zircon-type HfSiO4, vacancy on the hafnium sublattice adjacent to fluorine at the oxygen position, charge 0, spin 1/2, about C1 symmetry, nucleus: Hf with 8 O at 1.97 to 2.39 Å, 2.39 Å from the atom with the most spin by HSE06 (remark: this charge is never the stable one; the isotropic part lacks core polarization) → isotropic component of the ¹⁷⁷Hf hyperfine tensor -10.8 MHz, ¹⁷⁷Hf anisotropic hyperfine parameter b (A∥ = a + 2b) -0.44 MHz
Hf_Ga near the a-Al2O3/a-InGa3Zn2O8 interface, 0.2 Å deep in the a-InGa3Zn2O8 layer measured from interface 1, bonded to 4 O by HSE06 (remark: one site in one model) → net spin magnetic moment in charge state +1 0.00 Bohr magnetons, shortest bond length of the Hf atom, to O, charge state +1 1.942 Å, intrinsic atomic orbital charge, Hf atom, q = +1 1.60 e
monoclinic As2Se3 [P21/c], Co on As's site, on the 4e site with 3 Se neighbours at a mean 2.42 Å by DD-RSH-CAM (remark: less sure for a partly filled d or f shell; this method missed its lab check) → (0/2+) charge transition level above the VBM 0.40 eV, (0/2+) charge transition level below the CBM 1.76 eV, (-/0) charge transition level above the VBM 0.43 eV, (-/0) charge transition level below the CBM 1.72 eV
c-Si, tin at a substitutional site adjacent to selenium at a substitutional site, charge +1, spin 1/2, about C3v symmetry, nucleus: Sn with 3 Si at 2.52 Å and 1 Se at 2.71 Å, part of the defect, 4.15 Å from the atom with the most spin by r2SCAN on HSE06 geometries (remark: probably depends on the cell's size) → net unpaired spin inside the atomic Voronoi polyhedron 0.055 electrons